- Hf-Ti-Pt compound Hf₄TiPt₃ (Cmmm, no. 65): PBEsol volume per atom 17.9 Å3/atom
- ordered Ba₀.₅Sr₀.₅Mn₂O₃ (C2/m, no. 12): PBEsol volume per atom 14.0 Å3/atom
- KLaHf2O6 (Amm2): SCAN volume per atom 13.6 Å3/atom
- NaCl3 (R-3m): PET-OMAD-S (machine-learned potential) volume per atom 29.2 Å3/atom
- Cd₃BeS₂Te₂ (Pm, no. 6): PET-OMat-S (machine-learned potential) volume per atom 27.6 Å3/atom
- lithium potassium fluoride (LiK₂F₆) (P-62m, no. 189): PBEsol volume per atom 13.9 Å3/atom
- LaY₂RhPd₂Sn₃ (Amm2, no. 38): LAK volume per atom 23.5 Å3/atom
- Zr-Ta-Ru compound ZrTaRu₂ (P4/mmm, no. 123): HSE06 volume per atom 16.4 Å3/atom